Calculated properties

| Formula | Case | Functional | Remark | Vertical level above valence band of amorphous Si3N4 (charge -2 to -1) [eV] | Relaxation energy after the vertical transition (charge -2 to -1) [eV] | Mass-weighted displacement ΔQ between the charge states (-1/-2) [amu^½ Å] |
|---|---|---|---|---|---|---|
| missing O atom near the SiO2-on-Si3N4 interface | site in the amorphous SiO2 film, 0.4 Å off interface 1, CN = 2 (Si) | DFT-HSE06 | one site in one model; the carrier is trapped on other atoms nearby; this method missed its lab check; includes rebonding | 2.42 | 1.39 | 3.4 |